{"formula": "GeSi3C3Sn", "sg": "P3m1", "xc": "r2SCAN+SOC", "calculated band gap [eV]": 0.00}